Calculated properties

transition-state theory on rev-vdW-DF2 with r2SCAN+rVV10's prefactor predicts that an isolated Cu atom adsorbed on the basal plane of single-layer 1T-HfSe2 (remark: the same calculation in r2SCAN+rVV10 missed its lab check on barriers) has a per-path rate constant for hopping in the lowest-barrier direction at 25 °C of 2800 s⁻¹, a per-path rate constant for hopping in the lowest-barrier direction at 100 °C of 190000 s⁻¹, a per-path rate constant for hopping in the lowest-barrier direction at 250 °C of 2.2e+07 s⁻¹ and a per-path rate constant for hopping in the lowest-barrier direction at 400 °C of 3.1e+08 s⁻¹.
optB88-vdW//rev-vdW-DF2 predicts that the reaction TiCpCl3* → TiCl3* + (Cp)* on Si-terminated C54-TiSi2(111) precovered with 17.6 Ti per nm² (surface cell area 1.36 nm²) (remark: the same calculation in rev-vdW-DF2 missed its lab check on clean surfaces' barriers; DFT didn't follow the whole path; it binds differently on the clean surface) has a change in transition-state energy from the clean surface, with both energies relative to the gas of -4.26 eV.
r2SCAN with semicore states predicts that a Ga atom (bonded to 4 O at 1.81 to 1.90 Å) in amorphous oxide with a metal composition of In:Ga:Zn = 1:3:6 (defect-free, melt-quenched sample 7) (remark: such values missed their lab check; a learned potential made the glass; the sign means little, as η is near 1) has a C_Q(⁷¹Ga) of -13.2 MHz.
HSE06 on r2SCAN geometries gives an O atom (bonded to 3 Ga; 2.99 Å from the defect) at interstitial H (charge -1; as a hydroxyl; nearest metals Ga at 2.4 Å, Ga at 2.6 Å, Ga at 2.6 Å, Ga at 2.7 Å and Ga at 2.8 Å) in glassy Ga2O3 (remark: such values missed their lab check; a learned potential made the glass; metals trap two of the electrons; includes a lasting rearrangement of the glass) an oxygen-17 quadrupolar coupling C_Q of 5.89 MHz.
HSE gives a complex of a lanthanum dopant on an aluminum site and an yttrium dopant on an aluminum site in corundum (aluminium oxide) (charge +2, spin 1, about C1 symmetry, nucleus: La with 10 O at 2.14 to 2.97 Å, part of the defect, 4.21 Å from the atom with the most spin) a Voronoi spin population of the atom of 0.047 electrons, a N_s↑ − N_s↓ in the atom's PAW sphere of 0.005 electrons, a local p-channel spin population (PAW-sphere projection) of 0.028 electrons, a d-orbital spin population in the atom's PAW sphere of 0.014 electrons and a f-projected spin magnetization within the atom's PAW sphere of 0.005 electrons.
r2SCAN+rVV10 predicts that wurtzite Ga0.67Sc0.33N(0001) sandwiched between short-circuited B-terminated TiB2(0001) electrodes (8 cation monolayers, ordered supercell with zigzag chains of the less abundant cation, AlB2-type TiB2 strained to match the film in-plane, single-domain) (remark: this method missed its lab check; the electrode is strained by up to 5.3%; an electrode reconstructed; an interface reacted; includes any change in the interface's bonding) has an n-type SBH difference between polarization states (away from minus toward the electrode) of -0.94 eV and a λ_eff of the electrode/film interface of -0.034 angstrom.
r²SCAN predicts that migration of the argon interstitial in iridium monosilicide (IrSi) (space group Pnma) (via a kick-out step in which Ar replaces a lattice Si atom) (remark: not checked against measurements; the small cell strains the interstitial, raising its energy; the small cell strains the saddle, raising its energy; a lower path may have been missed) has a 3D migration energy barrier E_m without zero-point correction of 3.29 eV and a 3D migration energy barrier E_m with zero-point correction of 3.28 eV.
HSE06 ΔSCF on r2SCAN+rVV10 geometries predicts that a Si atom (in C6H18ClSb2Si2; bonded to 3 C and Sb; one of 2 alike) of the adsorbed product of the step O-SbCl2* + Sb(SiMe3)3 → O-SbCl(Sb(SiMe3)2)* + SiMe3Cl (earlier: SbCl3 binds at O-H and loses Cl as HCl) on α-cristobalite SiO2(101) with 4.9 single silanols per nm² (coverage 0.61 per nm²) (remark: its lab check passed, but had no case like this; the product may have lower forms; less sure, as electrons probably drifted into a level that the hole pulls down) has a Si 2p3/2 core ionization energy (relative to the vacuum level of the surface with no adsorbate, calibrated using one experimental peak) of 105.48 eV and a ΔE_B(Si 2p3/2) relative to the substrate line of -3.21 eV.